- Mg5Cu (P-62m), (10-10) surface, 4.6 Å film: SevenNet-0 (machine-learned potential) surface energy 0.7 J/m²
- PdNi5(10-10) slab (P-3m1), slab thickness = 6.6 Å: DFT-PBEsol surface energy 2.3 J/m²
- Fe4ZnGa(100) slab (C2/m), slab thickness = 3.5 Å: HISS (remark: doubtful: it includes the strain energy of another functional's geometry) surface energy 1.9 J/m²
- Y2Ni3(110) slab (Cmce), slab thickness = 8.8 Å: PET-OMAD-S (machine-learned potential) surface energy 1.5 J/m²
- Cd4SnS5 (I4/mmm), (100) surface, 7.7 Å film: rev-vdW-DF2 (remark: doubtful: it includes the strain energy of another functional's geometry) surface energy 0.6 J/m²
- SrSn2Se3(10-10) slab (P-3m1), slab thickness = 7.4 Å: hybrid DFT (HSE06) (remark: doubtful: it includes the strain energy of another functional's geometry) surface energy 0.4 J/m²
- V2AuS4(110) slab (Imm2), slab thickness = 6.1 Å: PET-OMAD-S (machine-learned potential) surface energy 1.1 J/m²
- AuAgIn (I4mm), (110) surface, 6.7 Å film: hybrid DFT (HSE06) (remark: doubtful: it includes the strain energy of another functional's geometry) surface energy 0.6 J/m²
- KZnSb(11-20) slab (P-6m2), slab thickness = 9.0 Å: optPBE-vdW (remark: doubtful: it includes the strain energy of another functional's geometry) surface energy 0.5 J/m²
- La2Zr3Zn2 (R3m), (11-20) surface, 12.7 Å film: HSE12s (remark: doubtful: it includes the strain energy of another functional's geometry) surface energy 1.2 J/m²
- La5Ir2Zn5(100) slab (C2/m), slab thickness = 5.7 Å: DFT-PBEsol surface energy 1.0 J/m²
- Cs3GaF6 (R-3), (11-20) surface, 6.7 Å film: PET-MAD-S 1.6 (machine-learned potential) surface energy 0.3 J/m²
- WPd3(100) slab (I4/mmm), slab thickness = 3.8 Å: DFT (r2SCAN) surface energy 2.0 J/m²
- ZnTiN2(010) slab (Pna21), slab thickness = 6.5 Å: PET-OMAD-S (machine-learned potential) surface energy 1.7 J/m²
- Ti6Ru5Ir(001) slab (Immm), slab thickness = 6.5 Å: DFT (r2SCAN) surface energy 2.8 J/m²
- FePt5(10-10) slab (P-62m), slab thickness = 12.4 Å: DFT (r2SCAN) surface energy 2.1 J/m²
- Ta8Pd (I4/mmm), (100) surface, 4.8 Å film: DFT-PBEsol surface energy 3.2 J/m²
- TiPt2(010) slab (Immm), slab thickness = 11.3 Å: HSE03+SOC (remark: doubtful: it includes the strain energy of another functional's geometry) surface energy 2.7 J/m²
- ZrAg4 (I4/m), (110) surface, 13.9 Å film: MEAM (force field) surface energy 1.1 J/m²
- MgYPt2(110) slab (Fm-3m), slab thickness = 7.0 Å: DFT-PBEsol surface energy 1.2 J/m²
- V3AsN(110) slab (Cmcm), slab thickness = 11.7 Å: HSEsol (remark: doubtful: it includes the strain energy of another functional's geometry) surface energy 2.0 J/m²
- La3W2N6(101) slab (I4/mmm), slab thickness = 7.8 Å: hybrid DFT (HSE06) (remark: doubtful: it includes the strain energy of another functional's geometry) surface energy 1.3 J/m²
- Mg2ZnS2Se(100) slab (Cmc21), slab thickness = 11.9 Å: DFT (r2SCAN) surface energy 0.6 J/m²
- CaIn2Ir4Sn4(001) slab (I-42m), slab thickness = 9.6 Å: r²SCAN+SOC (remark: doubtful: it includes the strain energy of another functional's geometry) surface energy 1.5 J/m²
- Pt2AuZn7(11-20) slab (P3m1), slab thickness = 6.4 Å: DFT-PBEsol surface energy 1.0 J/m²
- Ta6Mo5Co(001) slab (Immm), slab thickness = 13.5 Å: EAM (force field) surface energy 2.2 J/m²
- Ru2CoNi2Al3(11-20) slab (R3m), slab thickness = 4.1 Å: DFT (r2SCAN) surface energy 2.2 J/m²
- SrPdTe (P-6m2), (11-20) surface, 6.9 Å film: PET-MAD-S 1.6 (machine-learned potential) surface energy 0.8 J/m²
- VFePt2(100) slab (Pmmn), slab thickness = 6.4 Å: DFT-PBEsol (remark: doubtful) surface energy 2.3 J/m²
- FeCoNi(001) slab (Pnma), slab thickness = 11.2 Å: DFT-PBEsol surface energy 2.7 J/m²
- BaCuBi(110) slab (I41md), slab thickness = 8.3 Å: hybrid DFT (HSE06) (remark: doubtful: it includes the strain energy of another functional's geometry) surface energy 0.5 J/m²
- Nb4InC2Bi (P-6m2), (11-20) surface, 6.5 Å film: DFT (r2SCAN) surface energy 1.8 J/m²